a regular O atom (as a self-trapping site) near the interface of amorphous HfO2 on amorphous InGaZn4O7 (3-coordinated site (all Hf) in amorphous HfO2, 3.6 Å away from interface 2) was studied in HSE06 hybrid DFT (remark: one site in one model; shallow levels aren't counted), where its stable charge state at the a-InGaZn4O7 VBM equals 2 e and its stable charge state with the Fermi level at the conduction band minimum of a-InGaZn4O7 equals 0.00 e. an isolated pair of neutral Ti and Re atoms (lowest electronic state found, head-on collision, by centre-of-mass energy) was studied in scalar-relativistic CCSD(T) (remark: not checked against measurements; lacks spin-orbit coupling, which matters here; a point of its curve is missing), where its minimum internuclear distance at a collision energy of 1 eV equals 1.583 Å and its minimum internuclear distance at a collision energy of 3 eV equals 1.531 Å. Within r2SCAN meta-GGA, diffusion of interstitial iodine in titanium monosilicide (TiSi) (space group Pnma, no. 62) (stable configuration: substitutional I on the Si sublattice plus the ejected Si atom) (remark: not checked against measurements; the lowest interstitial has a host atom off its site, which may take a high barrier to reach; in the undisturbed crystal it would dissolve less, bind to vacancies much more strongly and perhaps move faster; the small cell strains the interstitial, raising its energy; the small cell strains the saddle, raising its energy) is found to have a migration energy for three-dimensional diffusion excluding zero-point energy of 2.59 eV and an activation barrier for 3D migration including zero-point vibrational energy of 2.59 eV. A surface Ga atom (bonded to 4 O; 0.5 Å below the adsorbate-free surface's top heavy atom) beside reacted BCl3 (split into BCl2 (on Ga and O) and Cl (on Ga)) on adsorbate-free β-Ga2O3(010) (0.73 nm⁻² coverage) was studied in r2SCAN+rVV10 (remark: the surface is metastable, as it has a lower form; other products may be lower), where its shortest Ga–O bond length equals 1.74 Å and its longest Ga–O bond length equals 2.21 Å. Co on In's site in zinc-blende InAs (space group F-43m) (charge -1, 3 unpaired electrons, no free-carrier scattering, 1e20 defects/cm³) was studied in PBEsol (partly with r2SCAN force constants) + T-matrix and Boltzmann transport (remark: the same calculation in r2SCAN missed its lab check on dopants that give free carriers; the defect's scattering is probably a little low; leaves out scattering by the defect's spin or reorientation; the host's gap nearly or wholly closes in this functional), where its average phonon-defect relaxation rate 1/τ at 0.5 THz, force-constant change only equals 0.047 ns⁻¹, its average phonon-defect relaxation rate 1/τ at 1 THz, force-constant change only equals 1.8 ns⁻¹, its average phonon-defect relaxation rate 1/τ at 1.5 THz, force-constant change only equals 33 ns⁻¹ and its average phonon-defect relaxation rate 1/τ at 2 THz, force-constant change only equals 39 ns⁻¹. Within r2SCAN+rVV10, the band of the N-H stretch of weakly hydrogen-bonded NH bonded to two Si (the higher in wavenumber of 2 such; one mode per cell) at the reacting site before the step N-HfCl3* + NH3 → N-HfCl2(NH2)* + HCl (earlier: HfCl4 binds at N-H and loses Cl as HCl) on (0001) surface of β-Si3N4 bearing 6.0 NH2 and 6.0 NH per square nanometer (cell area 1.5 nm²) is found to have an average bond length for the stretching mode of 1.014 Å, a Cartesian IFC between the bonded atoms in the bond direction of 40.6 eV/Å² and a H-bond length d(H···N) of 2.38 Å. Within rev-vdW-DF2, the reaction SiHC(CH3)(NCH3)2* → SiC(CH3)(NCH3)2* + H* on Ni/Si-terminated NiSi(010) (axes b < a < c) (remark: not checked against measurements; the surface itself rearranges; a pose that displaces a surface atom is lower) is found to have a reaction energy E_rxn, non-interacting separate adsorbates of -0.02 eV. a near-interface O vacancy complexed with 2 F atoms for SiO2 on the polar faces of GaN (N-face (000-1) GaN/a-SiO2 interface 2, 1.4 Å into the SiO2) was studied in r2SCAN meta-GGA (remark: one site in one model; includes a wider rearrangement of the stack; not checked against measurements), where its passivation energy referenced to molecular F2 (negative = exothermic, EF at mid-gap of GaN) equals -6.92 eV and its passivation reaction energy (negative if exothermic) from 2 HF, releasing H2 (Fermi level at mid-gap of GaN) equals -1.29 eV. An O atom (bonded to 3 In and 1 Ga; 3.24 Å from the defect) at an O vacancy holding two H (charge +2; as one H on metal and a hydroxyl; the missing O was bonded to 3 In and 1 Zn; nearest metals Zn at 1.9 Å, In at 2.1 Å, In at 2.2 Å, Ga at 3.7 Å and In at 3.8 Å) in non-crystalline In–Ga–Zn oxide with [In]:[Ga]:[Zn] = 2:1:2 was studied in r2SCAN meta-GGA (remark: not checked against measurements; a learned potential made the glass; without the cell's charged background, about 0.2 eV higher per unit of positive charge; with the core hole its sign may differ), where its initial-state chemical shift of the O 1s binding energy from its mean in the defect-free film equals 0.14 eV and its initial-state chemical shift of the O 1s XPS binding energy from the same atom's defect-free value equals 0.01 eV. A neutral S atom on As's site in clean (2×2)-reconstructed GaAs(111)A surface (1.66 nm² surface cell) was studied in r2SCAN+rVV10, where its Bader charge of the S atom (in the second atomic layer (a threefold site)) equals -0.90 e, its Bader charge of the S atom in the fourth atomic layer equals -0.95 e and its Bader charge of S in the sixth atomic layer equals -0.96 e. the reaction AlH2(CH3O)* → AlH2* + CH3O* on Al-terminated D023-ZrAl3(110) was studied in optB88-vdW//rev-vdW-DF2 (remark: this method puts whole depositions too far uphill), where its reaction energy E_rxn, non-interacting separate adsorbates equals 0.29 eV. the binding equilibrium C6H5O7³⁻ + [VO(H2O)5]²⁺ ⇄ [VO(C6H5O7)(H2O)2]⁻ + 3 H2O (aqueous) (ligand, in any protonation state: citrate) was studied in ωB97M-V/SMD//B3LYP-D4 with 12 explicit outer waters (remark: this method missed its lab check; the method's mean absolute error on like measurements is 2.5 log units; a structure keeps a stray imaginary mode), where its log K for binding at 25 °C equals 12.4 and its standard free energy of reaction (ΔG°_r, 25 °C) equals -70.9 kJ/mol.